DFT results

According to LDA, wurtzite GaN with Zn on 8.33% of the cation sites and Hf on 8.33% of the cation sites (stress-free, one quasi-random Ga40Zn4Hf4N48 cell, single domain) (remark: the same calculation in r2SCAN+rVV10 missed its lab check) has a piezoelectric charge constant d33 of 5.2 pm/V, a piezoelectric charge constant d31 of -2.4 pm/V, a piezoelectric charge constant d15 of -3.6 pm/V and an effective piezoelectric coefficient d33,f of a clamped film along c of 3.60 pm/V.